Q: What does PET-MAD-S 1.6 (machine-learned potential) give for Cd3HgSTe3 (space group P3m1, #156)?
A: The E_form is -0.51 eV atom⁻¹.

Q: What does r2SCAN-L give for RhIn2 (space group P4/mmm, #123)?
A: The E_form is -0.36 eV atom⁻¹.

Q: What does r2SCAN+D3(BJ) give for barium triselenide (space group Aea2, #41) (remark: doubtful: it includes the strain energy of another functional's geometry)?
A: The E_form is -1.21 eV atom⁻¹.

Q: What does TPSS give for TiZrSnC (space group P63mc)?
A: The E_form is -0.87 eV atom⁻¹.

Task: estimate the MACE-MPA-0+D3(BJ) (machine-learned potential) result for BaLa2S4 (space group Fd-3m, #227).
Answer: E_form -2.19 eV atom⁻¹

Task: estimate the r²SCAN result for Hf2Zr4TiVN4 (space group Imm2, #44).
Answer: E_form -1.29 eV atom⁻¹

Q: What does GGA-PBEsol give for Ti6Si2C (space group P-62m, #189)?
A: The E_form is -0.72 eV atom⁻¹.

Task: estimate the GGA-PBEsol result for BaSbO3 (space group P-1).
Answer: E_form -2.10 eV atom⁻¹